{"compound": "V_O complex with 2 N replacing 2 neighboring O, near the a-HfO₂/a-In₂O₃ interface", "system": "2.0 Å from interface 1 on the amorphous HfO₂ side", "method": "r²SCAN", "remark": "one site in one model; includes a wider rearrangement of the stack; the same calculation in HSE06 missed its lab check", "(+3/+2) charge transition level above the a-In₂O₃ VBM [eV]": 1.08}